Calculated properties

Compound, Space group, Case, Theory, Remark, Result
clean (100) surface of TiN, -, "C atom (in CO; bonded to O, and to Ti of the surface) of the adsorbed product of the step Ru(dmbd)(CO)3 → Ru(dmbd)(CO)2* + CO* (dmbd = 2,3-dimethylbutadiene), coverage 0.86 per nm²", r2SCAN on r2SCAN+rVV10 geometries, the product may have lower forms, "ground-state Bader charge of C 0.92 e; Bader atomic charge q(C) in the core-hole final state, hole charge counted 0.22 e; Bader electron gain ΔN of the adsorbate in response to core ionization (overestimates the transferred charge) 1.11"
W, "Im-3m, #229", "C–vacancy complex, C next to 5 W", r2SCAN, -, q_Bader(C) -1.42 e; C Bader volume 10.6 Å³
Ir(111) slab with a p(2×2) array of O adatoms in threefold fcc positions (¼ monolayer), -, "C atom (bonded to O and Ir of the surface) of reacted CF (split into CO (with O from the slab, on Ir) and F (on Ir)), coverage 0.98 per nm²", r2SCAN on r2SCAN+rVV10 geometries, other products may be lower, "ground-state Bader charge of C 1.06 e; Bader atomic charge q(C) in the core-hole final state, hole charge counted 0.37 e; Bader electron gain ΔN of the adsorbate in response to core ionization (overestimates the transferred charge) 1.71"
alpha-quartz O2Si, "P3221, #154", "C-Mg pair (C(Si)–Mg(Si)), charge -2, atom: C with 4 O at 1.28 to 1.46 Å, part of the defect", r2SCAN, -, ground-state Bader charge of C 2.25 e
bare α-Al2O3(0001), -, "C atom (in CH3; bonded to 3 H, and to Al of the surface) of reacted ZnMe2 (split into CH3Zn (on O) and CH3 (on Al)), coverage 0.73 per nm²", r2SCAN on r2SCAN+rVV10 geometries, other products may be lower, "ground-state Bader charge of C -0.72 e; Bader atomic charge q(C) in the core-hole final state, hole charge counted -1.33 e; Bader electron gain ΔN of the adsorbate in response to core ionization (overestimates the transferred charge) 0.17"
4H-CSi, -, "C-H pair (C(i)–H(i)), 4H polytype, charge -1, on the C site with 4 Si at 1.88 to 1.90 Å", r2SCAN, -, mean Bader charge on 2 C atoms at 3.2 Å from the defect centre -2.74 e; QTAIM charge of a single Si atom 3.3 Å away from the defect centre 2.76 e; QTAIM charge of a single C atom 3.5 Å away from the defect centre -2.72 e; QTAIM charge of a single Si atom 4.1 Å away from the defect centre 2.75 e
"hydroxylated wurtzite ZnO(0001), with 5.6 bridging OH per nm²", -, "C atom (in C3H9Si; bonded to 3 H and Si; one of 3 alike) of the adsorbed product of the step O-H* + SiMe3(NMe2) → O-SiMe3* + HNMe2, coverage 0.92 per nm²", r2SCAN on r2SCAN+rVV10 geometries, the slab has an unscreened polarization field; the product may have lower forms, "ground-state Bader charge of C -0.76 e; Bader atomic charge q(C) in the core-hole final state, hole charge counted -1.38 e; Bader electron gain ΔN of the adsorbate in response to core ionization (overestimates the transferred charge) 0.12; spread of the C 1s initial-state shifts across like atoms (highest minus lowest) 0.05 eV"
"hydroxylated monoclinic HfO2(-111), with 2.3 terminal OH and 2.3 bridging OH per nm²", -, "C atom (in C7H12HfNO; bonded to 3 H and N; one of 2 alike) of the adsorbed product of the step O-Hf(C5H5)(NMe2)2* + H2O → O-Hf(C5H5)(NMe2)(OH)* + HNMe2 (earlier: HfCp(NMe2)3 binds at O-H and loses NMe2 as HNMe2), coverage 0.76 per nm²", r2SCAN on r2SCAN+rVV10 geometries, the product may have lower forms, "ground-state Bader charge of C 0.21 e; Bader atomic charge q(C) in the core-hole final state, hole charge counted -0.83 e; Bader electron gain ΔN of the adsorbate in response to core ionization (overestimates the transferred charge) 0.17"
bare a-InGaZnO4 surface, -, "C atom (in C4H10Al; bonded to 3 H and C; C-C 1.53 Å) of reacted AlEt3 (split into C4H10Al (on O) and C2H5 (on Ga)), coverage 0.86 per nm²", r2SCAN on r2SCAN+rVV10 geometries, "one small patch, and a learned potential made the glass; other products may be lower", "ground-state Bader charge of C 0.04 e; Bader atomic charge q(C) in the core-hole final state, hole charge counted -1.09 e; Bader electron gain ΔN of the adsorbate in response to core ionization (overestimates the transferred charge) 0.09"
adsorbate-free Mo (110) facet, -, "C atom (in C3H9Si; bonded to 3 H and Si) of the adsorbed product of the step SiMe3(NMe2) → SiMe3* + NMe2*, coverage 0.89 per nm²", r2SCAN on r2SCAN+rVV10 geometries, the product may have lower forms, "ground-state Bader charge of C -0.72 e; Bader atomic charge q(C) in the core-hole final state, hole charge counted -1.39 e; Bader electron gain ΔN of the adsorbate in response to core ionization (overestimates the transferred charge) 0.61"
gaseous tris(dimethylamino)arsine (As(NMe2)3), -, "C atom (bonded to 3 H and N; one of 6 alike), isolated molecule", r2SCAN on r2SCAN+rVV10 geometries, -, "ground-state Bader charge of C 0.43 e; Bader atomic charge q(C) in the core-hole final state, hole charge counted -0.74 e; spread of the C 1s initial-state shifts across like atoms (highest minus lowest) 0.15 eV"
adsorbate-free Rh (111) facet, -, "C atom (bonded to H and 2 C, and to Rh of the surface) of intact adsorbed hexafluoroacetylacetone (enol), coverage 1.01 per nm²", r2SCAN on r2SCAN+rVV10 geometries, -, "ground-state Bader charge of C -0.11 e; Bader atomic charge q(C) in the core-hole final state, hole charge counted -1.14 e; Bader electron gain ΔN of the adsorbate in response to core ionization (overestimates the transferred charge) 0.85"